Q: What does r2SCAN give for Ba2BN2F (No. 62)?
A: The enthalpy of formation is -1.97 eV atom⁻¹.

Task: estimate the r2SCAN result for Ba2YNbO6 (I4/m).
Answer: enthalpy of formation -3.40 eV atom⁻¹

Task: estimate the r2SCAN result for Bi3YO6 (No. 148).
Answer: enthalpy of formation -1.86 eV atom⁻¹

Task: estimate the r2SCAN+rVV10 result for TlCdCl3 (thallium cadmium chloride) (No. 62).
Answer: enthalpy of formation -1.38 eV atom⁻¹

Q: What does r2SCAN give for CdSbS2Br (No. 12)?
A: The enthalpy of formation is -0.64 eV atom⁻¹.

Q: What does r2SCAN give for Be2Rb2Si2O7 (No. 34)?
A: The enthalpy of formation is -2.81 eV atom⁻¹.

Q: What does r2SCAN give for 14H-SiC (P3m1)?
A: The enthalpy of formation is -0.30 eV atom⁻¹.
In the lab, SiC (phase not stated) shows a formation enthalpy of -65.3 kJ/mol (298 K, marked uncertain).

Task: estimate the r2SCAN+rVV10 result for Ba2SiSe2S2 (No. 11).
Answer: enthalpy of formation -1.83 eV atom⁻¹